Computed values

crystal; symmetry; case; method; remark; result
bare W(110) surface; -; "surface W atom (bonded to 10 W, and to 2 C of the adsorbate; level with the adsorbate-free surface's top heavy atom) beside intact adsorbed W(CO)6, surface coverage 0.88 nm⁻²"; r2SCAN on r2SCAN+rVV10 geometries; "partly dissociated, with a bond stretched by over 18%; at best metastable, as a reacted form is lower"; "Q_Bader of W (ground state) 0.33 e; Q_Bader of W (final state, incl. core-hole charge) -0.27 e"
TiSi (titanium monosilicide); Pnma; interstitial W (W_i) diffusion, lattice constants b < c < a; r²SCAN; -; "net Bader charge of the W atom in the transition state -0.10 e; local magnetic moment on W in the transition state 0.03 Bohr magnetons; relaxation volume ΔV_rel at the transition state 21.0 Å³; d_min(W-Si) at the TS 2.42 Å; d_min(W-Ti) at the TS 2.44 Å"